r2SCAN on HSE06 geometries predicts that the C_N-Ti_Al complex in AlN (charge +1, spin 1/2, about C3v symmetry, nucleus: N with 4 Al at 1.89 to 1.90 Å, 3.0 Å from the atom with the most spin, mean of 3 alike) (remark: in a test radical the isotropic part was over 25% off the all-electron value) has an isotropic ¹⁴N hfcc of 5.32 MHz and a ¹⁴N anisotropic hyperfine constant b (A∥ = a + 2b) of 3.13 MHz.
DFT-r2SCAN gives Br_i in Ni2Si (space group Pnma, #62) (most stable site, Br takes a site of Si and pushes that atom out, Br next to 9 Ni and 1 Si, host Si/Ni displaced off the lattice sites) a closest Br-Ni contact of 2.29 angstrom, a closest Br-Si contact of 2.65 angstrom, an off-center displacement of Br from the vacancy at the nearest ideal Si site of 0.33 angstrom and a shortest Br–V_Ni distance of 2.8 angstrom.
r2SCAN+rVV10//rev-vdW-DF2 gives the reaction SiH3Cl* → SiH3* + Cl* on Si-terminated IrSi(011) (axes b < a < c) precovered with 2.5 CH2CHCH2 per nm² (slab area 1.57 × 10⁻¹⁴ cm² per cell) (remark: the same calculation in rev-vdW-DF2 missed its lab check on clean surfaces' barriers; the saddle has no imaginary mode on a rigid slab; the layer rearranges into a higher form than its reference, and a lower one may exist; the saddle is mainly another motion than the bond's breaking; further bonds break past the saddle) an activation barrier relative to the adsorbed reactant of 0.68 eV, an Ea of the reverse step, with the products adsorbed apart as the reference of 2.30 eV and a transition-state energy relative to the gas-phase reactant of 0.36 eV.
r2SCAN+rVV10//rev-vdW-DF2 gives the decomposition of surface-bound MoOCl3 to surface-bound MoOCl2 and Cl on Mo(110) already carrying 8.0 Cl adatoms per nm² (slab area 1.12 × 10⁻¹⁴ cm² per cell) (remark: the same calculation in rev-vdW-DF2 missed its lab check on clean surfaces' barriers; the layer rearranges into a higher form than its reference, and a lower one may exist; the barrier may be too high, as the path starts above the reactants' lowest state) an activation barrier relative to the adsorbed reactant of 0.88 eV.
RPBE on r2SCAN+rVV10 geometries gives a shorted capacitor of wurtzite Al0.67Sc0.33N (0001) between Ti-ended TiN(111) electrodes (8 cation planes thick, ordered alloy with zigzag chains of the rarer cation, rock-salt TiN strained to fit the film, abrupt single-domain model, with W in place of the metal of the electrode's first plane at its top interface, polarized away from the top interface) (remark: the same calculation in HSE06 missed its lab check; the electrode is strained by up to 5.6%; an electrode reconstructed) an n-type Schottky barrier with polarisation pointing away from the interface of 0.62 eV, an electron Schottky barrier height with polarization pointing toward the interface of 1.55 eV, a p-type Schottky barrier with polarisation pointing away from the interface of 2.42 eV and a p-type SBH (polarization into the interface) of 1.50 eV.
DFT-HSE06 gives Co on Si's site in 3C-SiC (space group F-43m) (3C polytype, charge -1, spin 2, about D2d symmetry, nucleus: Co with 4 C at 1.99 Å, part of the defect and with the most spin) (remark: transition-metal guests' couplings missed their lab check; the orbital term is left out, and may be large) a ⁵⁹Co isotropic hyperfine parameter a of -91.7 MHz and an axial hyperfine interaction constant b for Co-59 (A∥ = a + 2b) of 40.9 MHz.
LAK on r2SCAN geometries gives an In atom (bonded to 5 O; to 6 O without the defect; 2.96 Å from the defect) at interstitial H (charge +1; as a hydroxyl; nearest metals Zn at 2.5 Å, In at 2.6 Å, In at 2.6 Å, Zn at 2.7 Å and In at 2.8 Å) in amorphous In-Zn oxide (In:Zn = 2:1) (remark: such values missed their lab check, which had only other elements; a learned potential made the glass) a nuclear quadrupole interaction constant C_Q(¹¹⁵In) of 262 MHz.
r2SCAN ΔSCF on HSE06 geometries gives an O atom (bonded to 1 Ga at 1.83 Å and 2 Zn at 1.91 to 1.97 Å; 4.8 Å from the defect's centre; 1.4 Å into the amorphous InGaZnO4 from the interface) at an O vacancy (charge 0; 2.4 Å into the amorphous InGaZnO4 from the interface) in a stack of amorphous InGaZnO4 capped with amorphous HfO2 (remark: atoms' shifts narrowly missed their lab check; one small model of the interface; includes a wider rearrangement of the stack; atoms move off their sites; not converged with the cell's size) an O 1s core-level shift with respect to the mean binding energy in the interior of a-InGaZnO4 without the defect of -0.75 eV.
DFT-r2SCAN predicts that an ordered alloy formed by replacing 1 out of every 8 Ti atoms with Mn in TiN (space group Fm-3m, #225) (neutral Ti7MnN8 cell of symmetry Fm-3m) has a lattice constant a_avg expressed for the parent unit cell of 4.245 angstrom and a local magnetic moment on Mn of 3.93 μ_B.
DD-PBE0 on HSE06 geometries predicts that Al on Ga's site next to Li on Ga's site in beta-Ga2O3 (space group C2/m) (charge 0, spin 1, on the Ga site with 4 O at a mean 1.84 Å and the Ga site with 6 O at a mean 2.00 Å, about C1 symmetry, nucleus: Ga with 4 O at 1.81 to 1.90 Å, 4.69 Å from the atom with the most spin) (remark: the isotropic part lacks core polarization) has a Fermi contact term for ⁶⁹Ga of -39.7 MHz and a ⁶⁹Ga anisotropic hyperfine parameter b (A∥ = a + 2b) of 0.68 MHz.
r2SCAN ΔSCF on r2SCAN+rVV10 geometries predicts that a C atom (in C4H10Ga; bonded to 3 H and C; one of 2 alike) of the adsorbed product of the step O-H* + GaEt3 → O-GaEt2* + C2H6 on (111) facet of In2O3 in the bixbyite structure, hydroxylated to 3.4 bridging OH per nm² (surface coverage 0.56 nm⁻²) (remark: its lab check passed, but had no case like this; the product may have lower forms) has a C 1s BE (vs. E_vac of the adsorbate-free surface, one-point calibration to experiment) of 288.78 eV.
PBEsol on rescaled r2SCAN geometries gives the He–vacancy complex in Ti (space group P6_3/mmc, #194) (He at a site neighboring 3 Ti) (remark: not checked against measurements) a binding energy Eb between the vacancy and the He interstitial (zero-point vibrations omitted, positive if binding is favourable) of 1.22 eV and a trapping energy of interstitial helium at the vacancy (positive if trapping is favourable, including r2SCAN zero-point energy) of 1.27 eV.
RPBE//r2SCAN+rVV10 gives the etch step (*Ge)(*GeH)2Ge• + PF5(g) → (*Ge)(*GeH)2GeF + PF4(g) (the dangling bond taking F from PF5) on Ge(110), with one H on each top Ge atom (1.36 nm² cell) (remark: not checked against measurements; a state is metallic, and so sensitive to the k-mesh) an initial-state adsorption energy Ead (negative for binding) of 0.39 eV.
optB88-vdW on rev-vdW-DF2 geometries gives an ordered monolayer of the alcohol C12H26O (R-OH → RO* + ½ H2, R = dodecyl) on pristine (100) facet of Cu (5.26 molecules/nm², 2 per cell) (remark: this kind of calculation missed its lab check; such changes were mostly too negative; noisy by about 0.05 eV) a Φ_coated − Φ_uncoated of -1.17 eV.
HSE06 (relaxed in HSE06) predicts that interstitial H in amorphous InGaZnO4 of low density (5.24 g/cm³) (168-atom sample no. 6, Fermi level at the conduction band minimum, against ½H2) (remark: a learned potential made the glass; not checked against measurements; includes a lasting rearrangement of the glass) has a formation energy of a hydroxyl with two nearby trapped electrons at the most stable site in charge state -1 of -0.31 eV.
DFT-HSE06 gives an O vacancy with 2 N in place of 2 O beside it near the interface of orthorhombic HfO2(100) on amorphous SiO2 (in orthorhombic HfO2, 0.3 Å from interface 1) (remark: one site in one model; the defect moves or rebonds away from this site; includes a wider rearrangement of the stack; not checked against measurements) a passivation reaction energy (negative if exothermic) exchanging atoms with N2 molecules and O2 molecules (Fermi level at mid-gap of orthorhombic HfO2) of 5.42 eV.